r2SCAN run on HfCuGa in P63/mmc, (0001) surface, ending in Hf over CuGa and, on the other side, ending in CuGa over Hf finished: surface energy averaged over both terminations = 1.93 J m-2, directionally averaged mean tensile surface stress f = 0.5 N/m
r2SCAN run on LaMn2Si2B in P4/mmm, (101) surface, ending in Si over LaMn and, on the other side, ending in MnB over Si finished: surface energy averaged over both terminations = 1.58 J m-2, directionally averaged mean tensile surface stress f = 1.0 N/m
r2SCAN run on HoAgSn in P63mc, (0001) surface, ending in Ag over Sn and, on the other side, ending in Ho over Sn finished: surface energy averaged over both terminations = 1.40 J m-2, directionally averaged mean tensile surface stress f = 0.2 N/m
r2SCAN run on Ti-Fe-Sn compound TiFe₄Sn in No. 216, (111) slab, terminated by half a layer of Sn, with Fe beneath and, on the other side, terminated by half a layer of Sn, with 3 Fe beneath finished: surface energy averaged over both terminations = 1.99 J m-2, directionally averaged mean tensile surface stress f = 1.0 N/m
r²SCAN+rVV10 run on La₄Se₃S in No. 65, (010) slab, La-terminated, with 2 Se beneath and, on the other side, La₂SeS-terminated, with La beneath finished: surface energy averaged over both terminations = 0.75 J m-2, directionally averaged mean tensile surface stress f = 1.2 N/m
r2SCAN run on zinc hafnium nitride (ZnHfN₂) in No. 156, (0001) slab, terminated by half a layer of Zn, with N beneath finished: surface energy averaged over both terminations = 2.22 J m-2, directionally averaged mean tensile surface stress f = 0.4 N/m
r2SCAN run on Ba-Ca-Sn compound Ba₃CaSn₂ in No. 72, (110) slab, Sn-terminated, with Ba beneath finished: surface energy averaged over both terminations = 0.54 J m-2, directionally averaged mean tensile surface stress f = 0.1 N/m
r2SCAN run on K2LiAlH6 in R-3m, (0001) surface, ending in half a plane of Li over K and, on the other side, ending in half a plane of Li over KH3 finished: surface energy averaged over both terminations = 0.50 J m-2, empty surface state depth below EC = 1.19 eV, directionally averaged mean tensile surface stress f = -0.2 N/m
r2SCAN run on Y-V-Sn compound YV₆Sn₆ in No. 191, (0001) slab, terminated by 2 Sn, with Sn beneath and, on the other side, Sn-terminated, with 3 V beneath finished: surface energy averaged over both terminations = 1.40 J m-2, directionally averaged mean tensile surface stress f = 3.3 N/m
r2SCAN run on Pr-Cu-Cd compound PrCuCd in No. 189, (101̄0) slab, terminated by half a layer of Cd, with Cu beneath and, on the other side, terminated by half a layer of Cd, with PrCuCd beneath finished: surface energy averaged over both terminations = 1.11 J m-2, directionally averaged mean tensile surface stress f = 0.7 N/m
r2SCAN run on nickel phosphide (Ni₅P₂) in No. 185, (0001) slab, terminated by 3 Ni, with P beneath and, on the other side, terminated by 3 Ni, with 2 Ni beneath finished: surface energy averaged over both terminations = 1.73 J m-2, directionally averaged mean tensile surface stress f = 1.7 N/m
r2SCAN run on niobium nickel phosphide (Nb₄NiP) in No. 124, (001) slab, NiP-terminated, with 4 Nb beneath and, on the other side, terminated by 4 Nb, with NiP beneath finished: surface energy averaged over both terminations = 2.46 J m-2, directionally averaged mean tensile surface stress f = 2.2 N/m